Computed values

Formula & System & Functional & Remark & Shortest P-Ru distance from the solute [angstrom] & Shortest P-N distance from the solute [angstrom] & net atomic charge of the P solute (Bader) [e] & V_Voronoi of the P solute [Å³] \\
\hline
P at the coincidence interface of Ru(0001) with N-terminated wurtzite AlN(000-1) & most stable site, one solute atom per 0.76 nm², matched at 4:3 surface cells, rotated by 30°, AlN strained by 0.5% and 0.5% & r²SCAN & an idealized interface, with no sites tried inside the AlN & 2.38 & 3.08 & -0.14 & 13.2 \\